r2SCAN+rVV10 run on CaTe (space group P63/mmc) finished: formation energy from the elements = -1.8 eV/atom [observed: CaTe (B1, Fm-3m): formation enthalpy -263.6 kJ/mol, or -1.366 eV/atom (298.15 K)]
DFT-r2SCAN run on Mn2RuAg (space group P4/nmm) finished: magnetization M = 0.0 μ_B/atom
DFT-r2SCAN run on Sr2Al2Ge3 (space group C2/m) finished: magnetization M = 0.0 μ_B/atom
r2SCAN+rVV10 run on Be4P2BrCl (space group I-42m) finished: formation energy from the elements = -0.6 eV/atom
DFT-r2SCAN run on EuWO4 (europium(II) tungstate) (space group I41/a) finished: weighted surface energy of the Wulff shape = 0.68 J/m2, surface area fraction of the dominant form on the equilibrium crystal shape = 48 %, ECS flatness = 1.19, elongation of the crystal's equilibrium form = 1, particle sphericity from the Wulff construction = 0.93, formation energy E_f of 5 nm NPs = -2.786 eV/atom
DFT-r2SCAN run on CsTa3Se3 (space group P63/m) finished: magnetization M = 0.0 μ_B/atom
DFT-r2SCAN run on BaSr2In6O12 (space group P-6) finished: computed energy band gap = 2.6 eV
DFT-r2SCAN run on SiAsH (space group P3m1) finished: crystal density = 2.80 g cm⁻³, formation energy with respect to competing phases = 36 meV/atom, cohesive energy per atom = 3.34 eV/atom